DFT results

| Formula | Symmetry | Functional | Result |
|---|---|---|---|
| NbV5Fe6 | #65 | DFT (r2SCAN) | average atomic basin volume of niobium from Bader analysis 14.4 Å3; average atomic basin volume of vanadium from Bader analysis 10.8 Å3; average atomic basin volume of iron from Bader analysis 14.7 Å3 |
| Sr3ZrTi2O9 | #12 | DFT (r2SCAN) | band gap pressure coefficient 19.8 meV/GPa; theoretical dE_g/d ln V -3.44 eV; theoretical slope of the minimum direct gap vs. ln(V/V_0) -3.31 eV; bulk modulus (K) 174 GPa |
| Rb6NbP4 | P63mc | r²SCAN+rVV10 | Nb atomic magnetic moment μ(Nb) -0.09 μB |
| MgHf4N5 | #87 | DFT (r2SCAN) | ε_2 at 0.5 eV excluding the intraband (Drude) term 2.2; ε_2 at 0.75 eV excluding the intraband (Drude) term 3.3; ε_2 at 1 eV excluding the intraband (Drude) term 9.4; ε_2 at 1.25 eV excluding the intraband (Drude) term 17; ε_2 at 1.5 eV excluding the intraband (Drude) term 23; ε_2 at 2 eV excluding the intraband (Drude) term 4.7 |